## SiO2 [C2], neutral oxygen vacancy (VO) (site 2 of 5), 36-atom supercell, O-rich conditions
MACE-MPA-0+D3(BJ) (machine-learned potential) results
energy of formation: 6.13 eV

## K2Be2AsP [P-6m2], neutral beryllium on the arsenic site (BeAs), 24-atom supercell, referenced to the pure elements
DFT-PBEsol results
energy of formation: 4.75 eV

## WMo3S4Se4 [P3m1], neutral Mo vacancy (site 1 of 3), 36-atom cell, from the pure elements
PBE+D3(BJ) results
energy of formation: 5.81 eV

## MoN [P63/mmc], neutral oxygen interstitial (O_{i}), -0.8% biaxial (0001) strain, 32-atom supercell, Mo-rich conditions
DFT (LDA) results
remark: doubtful: it includes the strain energy of another functional's geometry
energy of formation: 2.49 eV

## Cd4Mg2S3Se3 [P-3m1], neutral Cd-on-Mg antisite, 36-atom cell, from the pure elements
DFT-PBE results
energy of formation: 1.79 eV

## In3GaP3Sb [Pm], neutral phosphorus vacancy (VP) (next to 4 In), 32-atom supercell, referenced to the pure elements
PBE+D3(BJ) results
remark: doubtful: it includes the strain energy of another functional's geometry
energy of formation: 1.31 eV

## Pt5Rh3 [I4/mmm], neutral Rh vacancy (next to 10 Pt and 2 Rh), under -0.5% of biaxial strain in the (001) plane, 32-atom cell, Rh-rich
DFT (LDA) results
remark: doubtful: it includes the strain energy of another functional's geometry
energy of formation: 1.17 eV

## α-Si3N4 [P31c], neutral nitrogen vacancy (VN) (site 1 of 4), 28-atom supercell, N-rich conditions
PBEsol+D3 results
remark: doubtful: it includes the strain energy of another functional's geometry
energy of formation: 6.07 eV

## CoBi [P63/mmc], neutral bismuth vacancy (VBi), 32-atom supercell, Co-rich conditions
PET-OMat-S (machine-learned potential) results
energy of formation: 3.02 eV

## InGa2Al3N6 [Cm], neutral indium on the gallium site (InGa) (site 2 of 2), 36-atom supercell, referenced to the pure elements
DFT-PBE results
energy of formation: 1.32 eV

## TiSiO4 [I-4m2], neutral interstitial titanium (Ti_{i}), biaxially strained by -1.5% in the (001) plane (ordered-cell indices), supercell of 24 atoms, chemical potentials of the pure elements
DFT-PBE results
energy of formation: 2.98 eV

## PtCoO2 [R-3m], neutral cobalt on the platinum site (CoPt), 28-atom supercell, referenced to the pure elements
DFT-PBEsol results
energy of formation: 0.32 eV

## ZrTi3O8 [Cmmm], neutral zirconium on the titanium site (ZrTi) (site 2 of 2), 24-atom supercell, referenced to the pure elements
DFT-PBE results
remark: doubtful: it includes the strain energy of another functional's geometry
energy of formation: -0.55 eV

## WAl12 [Im-3], neutral interstitial aluminum (Al_{i}), 26-atom supercell, Al-rich conditions
DFT-PBEsol results
energy of formation: 2.20 eV

## Ba3CaF4Cl4 [I4mm], neutral Cl vacancy (13-fold site), 24-atom cell, from the pure elements
DFT (r2SCAN) results
energy of formation: 4.87 eV

## Hf2TiC3 [P-3m1], neutral carbon vacancy (VC) (next to 6 Hf), 24-atom supercell, referenced to the pure elements
DFT-PBEsol results
energy of formation: 1.38 eV

## Zr4Al3 [Cmmm], neutral zirconium vacancy (VZr) (8-fold site), 28-atom supercell, Al-rich conditions
PET-OMAD-S (machine-learned potential) results
energy of formation: 1.43 eV

## VPt3 [Pm-3m], neutral hydrogen interstitial (H_{i}), 32-atom supercell, Pt-rich conditions
DFT-PBEsol results
remark: doubtful: it includes the strain energy of another functional's geometry
energy of formation: 0.23 eV

## pyrite-type ZnSe2 [Pa-3], neutral Se vacancy, 24-atom cell, Zn-rich
DFT (LDA) results
remark: doubtful: it includes the strain energy of another functional's geometry
energy of formation: 0.53 eV

## BaSr2Ti3O9 [P-3m1], neutral titanium vacancy (VTi) (site 1 of 2), 30-atom supercell, referenced to the pure elements
DFT (r2SCAN) results
energy of formation: 15.84 eV

## Ga2Al2P3As [Pm], neutral As interstitial, 32-atom cell, from the pure elements
PBE+D3 results
remark: doubtful: it includes the strain energy of another functional's geometry
energy of formation: 4.18 eV

## Ca4In2N [I41/amd], neutral N vacancy, 28-atom cell, from the pure elements
DFT (r2SCAN) results
remark: doubtful: it includes the strain energy of another functional's geometry
energy of formation: 3.27 eV

## Sc2InGaO6 [R3], neutral scandium vacancy (VSc) (site 2 of 2), 40-atom supercell, referenced to the pure elements
MACE-MPA-0 (machine-learned potential) results
energy of formation: 12.39 eV

## graphite (C) [P63/mmc], neutral single vacancy (VC) (site 1 of 2), 48-atom supercell, referenced to the pure elements
vdW-DF-C09 results
remark: doubtful: it includes the strain energy of another functional's geometry
energy of formation: 8.09 eV

## phenacite-type Ge3N4, neutral interstitial germanium (Ge_{i}), 28-atom supercell, Ge-rich conditions
DFT (r2SCAN) results
remark: doubtful: it includes the strain energy of another functional's geometry
energy of formation: 5.12 eV

## WMoO6 [P4mm], neutral oxygen vacancy (VO) (next to 1 Mo), (001) biaxial strain ε = -1.6%, 32-atom cell, relative to the pure elements
DFT-PBEsol results
energy of formation: 2.91 eV

## spinel ZnGa2O4, neutral gallium vacancy (VGa), 28-atom supercell, referenced to the pure elements
SevenNet-l3i5+D3(BJ) (machine-learned potential) results
energy of formation: 9.35 eV

## Al2PAs [P3m1], neutral hydrogen interstitial (H_{i}), 48-atom supercell, referenced to the pure elements
DFT (LDA) results
remark: doubtful: it includes the strain energy of another functional's geometry
energy of formation: 1.60 eV

## dhcp Al [P63/mmc], neutral interstitial aluminum (Al_{i}), 48-atom supercell, referenced to the pure elements
EAM (force field) results
energy of formation: 2.43 eV

## Zr2S3Se [P-3m1], neutral selenium vacancy (VSe), 36-atom supercell, referenced to the pure elements
PBE+D3(BJ) results
energy of formation: 3.00 eV

## MoVS4 [P-3m1], neutral vanadium vacancy (Vac_{V}), 48-atom supercell, referenced to the pure elements
r2SCAN+D3(BJ)-ATM results
remark: doubtful: it includes the strain energy of another functional's geometry
energy of formation: 5.96 eV

## InGa3Al2N6 [R3], neutral nitrogen vacancy (VN) (site 1 of 4), 24-atom supercell, referenced to the pure elements
DFT (r2SCAN) results
remark: doubtful: it includes the strain energy of another functional's geometry
energy of formation: 4.69 eV